{"compound": "tetragonal Cs2GeF2Br4", "space_group": "I4/mmm", "method": "AM05", "calculated band gap [eV]": 2.3}
{"compound": "Ca3Pt4Si2", "space_group": "C2/m", "system": "(010) surface, 8.5 Å film", "method": "rMS-RPBEl", "vacuum work function [eV]": 3.4}
{"compound": "Y4AgIn", "space_group": "P4/mmm", "system": "Cu substituting for Ag, 1 in 4", "method": "hybrid DFT (HSE06)", "near-Fermi-level density of states (DOS, window half-width ≈ 0.4 eV) [states/eV per atom]": 0.955}
{"compound": "orthorhombic beryllium silicon nitride", "system": "(010) surface, 5.7 Å slab", "method": "hybrid DFT (HSE06)", "γ_surf [J/m²]": 2.5}
{"compound": "BaMgPt2In", "space_group": "I-4m2", "method": "PET-OMat-S (machine-learned potential)", "C44 [GPa]": 26.73, "Hill-averaged Poisson ratio": 0.355}
{"compound": "monoclinic Ga4N2PAs", "space_group": "Pm", "system": "Mg_Ga defect (site 1 of 4), 1 of 16 replaced", "method": "vdW-DF3-opt2", "remark": "doubtful: it includes the strain energy of another functional's geometry", "substitutional energy [eV]": -0.1}
{"compound": "hexagonal IrGa2", "space_group": "P-62m", "method": "r2SCAN+SOC", "remark": "doubtful: it includes the strain energy of another functional's geometry", "formation enthalpy [eV atom⁻¹]": -0.4}
{"compound": "tetragonal MgTiIrPt", "space_group": "I-4m2", "system": "(100) surface, 6.2 Å slab", "method": "hybrid DFT (HSE06)", "calculated band gap [eV]": 0.0}
{"compound": "hexagonal Co2Ni2InSb", "space_group": "P-6m2", "system": "v_In^{0} defect, supercell of 36 atoms", "method": "TM", "remark": "not the ground state; doubtful", "net spin magnetisation per cell [μB]": 16.9}
{"compound": "orthorhombic BaO8Cl2", "space_group": "Fddd", "system": "H_i^{0} defect, supercell of 44 atoms", "method": "DD-RSH-CAM", "calculated HOMO-LUMO energy gap ΔEHL [eV]": 6.169, "net spin magnetisation per cell [μB]": 1, "largest atomic spin magnetic moment [μB]": 0.344}
{"compound": "monoclinic Co2P2O7 (cobalt pyrophosphate)", "space_group": "P21/c", "system": "(010) surface, 4.8 Å slab", "method": "DFT-PBEsol", "remark": "not the ground state", "largest atomic spin magnetic moment [μB]": 2.488}
{"compound": "Ca4Sb2N", "space_group": "I4/mmm", "system": "(100) surface, 9.5 Å film", "method": "DFT (r2SCAN)", "avg. NN distance rNN [Å]": 2.645, "separation of the film's two opposite outermost atomic planes [Å]": 7.548, "shortest interatomic contact [Å]": 2.357}
{"compound": "L12 MnPd3", "space_group": "Pm-3m", "method": "PBEsol+DMFT", "largest screened d-shell local moment in the paramagnetic phase [μB]": 4.054, "largest unscreened (instantaneous) d-shell local moment [μB]": 4.141}
{"compound": "rhombohedral MgPb3S3Se", "space_group": "R3m", "system": "v_Pb^{0} defect (site 2 of 3), 32 atoms per supercell, pure elements as reference", "method": "DFT (r2SCAN)", "E_f [eV]": 2.3}
{"compound": "tetragonal Pd2ZnIn", "space_group": "P4/mmm", "system": "In_Pd^{0} defect, supercell of 32 atoms", "method": "hybrid DFT (HSE06)", "near-Fermi-level density of states (DOS, window half-width ≈ 0.4 eV) [states/eV per atom]": 0.282}
{"compound": "monoclinic Pb4S3Se", "space_group": "P21/m", "method": "PET-OMat-S (machine-learned potential)", "bulk elastic modulus [GPa]": 49}
{"compound": "Hf2ZrSn2S10", "space_group": "Cm", "system": "sheet, 2 layers", "method": "r2SCAN+rVV10", "conduction-band effective mass [m_0]": 0.50}
{"compound": "Fe6B2Ge", "space_group": "Immm", "method": "DFT-PBEsol", "near-Fermi-level density of states (DOS, window half-width ≈ 0.4 eV) [states/eV per atom]": 0.926, "spin polarization near the Fermi level [%]": -29.27, "largest atomic spin magnetic moment [μB]": 1.935}
{"compound": "TaNb4Ga3", "space_group": "I4/mcm", "system": "(101) surface, 11.3 Å film", "method": "GAM", "remark": "doubtful: the average over energy may be far from the value at the Fermi level itself, and can even change the other way", "near-Fermi-level density of states (DOS, window half-width ≈ 0.2 eV) [states/eV per atom]": 0.914}
{"compound": "SnGe2SiSe8", "space_group": "P2", "system": "Cl substituting for Se (next to 1 Si and 1 Sn), 1 in 16", "method": "r2SCAN+D3(BJ)-ATM", "net spin magnetisation per cell [μB]": 1, "largest atomic spin magnetic moment [μB]": 0.214}
{"compound": "orthorhombic ScNbP", "space_group": "Pnma", "method": "PBEsol+DMFT", "largest screened d-shell local moment in the paramagnetic phase [μB]": 0.073, "largest unscreened (instantaneous) d-shell local moment [μB]": 1.720, "quasiparticle mass renormalization": 1.048}
{"compound": "tetragonal TaWN", "space_group": "P4/nmm", "method": "SCAN+rVV10", "near-Fermi-level density of states (DOS, window half-width ≈ 0.4 eV) [states/eV per atom]": 0.261}
{"compound": "orthorhombic K2AuAgO4", "space_group": "Amm2", "system": "(010) surface, 6.4 Å slab", "method": "DFT (LDA)", "remark": "doubtful: the gap is so narrow that the bands may be crossed or inverted", "calculated band gap [eV]": 0.1}
{"compound": "tetragonal CaHfNi2", "space_group": "P4/mmm", "method": "hybrid DFT (HSE06)", "calculated band gap [eV]": 0.0}
{"compound": "cubic MnCo2Al", "space_group": "Fm-3m", "system": "Ni_Mn defect, 1 of 8 replaced", "method": "DFT-PBEsol", "near-Fermi-level density of states (DOS, window half-width ≈ 0.4 eV) [states/eV per atom]": 0.688, "spin polarization near the Fermi level [%]": 50.19, "net spin magnetisation per cell [μB]": 31.02, "largest atomic spin magnetic moment [μB]": 2.635}
{"compound": "monoclinic Ba3Cu6Si2Ge", "space_group": "C2/m", "method": "HISS", "volume [A^3/atom]": 22}
{"compound": "orthorhombic W4PtCuAl10", "space_group": "Fmmm", "system": "Ge_Al defect (next to 6 Al, 1 Cu, 1 Pt and 4 W), 1 of 20 replaced", "method": "DFT (r2SCAN)", "cell length a [Å]": 7.596, "unit-cell edge length b [Å]": 7.593, "length of lattice vector c [Å]": 16.47, "average distance from the impurity site to the 12 nearest atoms [Å]": 2.795, "ΔV_atom/V_atom [%]": 0.308}
{"compound": "trigonal Cd3S2Te", "space_group": "P3m1", "method": "hybrid DFT (HSE06)", "calculated Eg^dir [eV]": 0.751}
{"compound": "tetragonal Pt8Te", "space_group": "I4/mmm", "system": "v_Pt^{0} defect (next to 11 Pt and 1 Te), supercell of 27 atoms", "method": "DFT (r2SCAN)", "near-Fermi-level density of states (DOS, window half-width ≈ 0.4 eV) [states/eV per atom]": 0.882}
{"compound": "Ti6AlSnC2", "space_group": "Fm-3m", "method": "DFT (r2SCAN)", "D_calc [g cm⁻³]": 5.128, "avg. NN distance rNN [Å]": 2.273, "cell length a [Å]": 8.396, "average nearest-neighbor distance around Al (CN = 12) [Å]": 2.968, "average nearest-neighbor distance around Sn (CN = 12) [Å]": 2.968}
{"compound": "Ti3Rh", "space_group": "Cmcm", "system": "(001) surface, 8.8 Å film", "method": "r2SCAN+SOC", "remark": "doubtful: it includes the strain energy of another functional's geometry", "γ_surf [J/m²]": 2.2}
{"compound": "orthorhombic HfV2P", "space_group": "Cmcm", "system": "(100) surface, 5.0 Å slab", "method": "DFT (r2SCAN)", "γ_surf [J/m²]": 2.8}